Compound; System; Theory; Remark; log₁₀(k1/s⁻¹), forward step, per site with θ = 1 for each adsorbed reactant, T = 200 °C; log₁₀(k1/s⁻¹), forward step, per site with θ = 1 for each adsorbed reactant, T = 300 °C; log₁₀(k1/s⁻¹), forward step, per site with θ = 1 for each adsorbed reactant, T = 400 °C; log10 of the reverse reaction rate per site in s⁻¹ at unit coverages and 300 °C
reaction Rh(hfac)* + H* → Rh* + Hhfac* on Rh(211); Hhfac: hexafluoroacetylacetone (enol), hfac: hexafluoroacetylacetonate; harmonic transition-state theory on rev-vdW-DF2; "this method missed its lab check on barriers; the saddle is only one stage's, and another may be higher; DFT didn't follow the whole path"; 3.0; 4.9; 6.2; 7.8